First-principles data

Q: What does WC give for Sn2TeSe [P4/mmm] (remark: doubtful: it includes the strain energy of another functional's geometry)?
A: The alloy formation enthalpy from the Fm-3m parent compounds SnTe and SnSe is 31.85 meV per atom.